tetragonal CaAuAl in P4/nmm, no. 129 by DFT-r2SCAN -> cell length a 4.309 angstrom, lattice parameter c 7.134 angstrom, ρ_calc 6.618 g/cm³, average nearest-neighbour interatomic distance 2.802 angstrom, shortest nearest-neighbor distance 2.615 angstrom
triclinic InGa6P3As4 in P1, no. 1 by DFT-r2SCAN -> cell length a 3.979 angstrom, unit-cell parameter b 6.900 angstrom, lattice parameter c 11.97 angstrom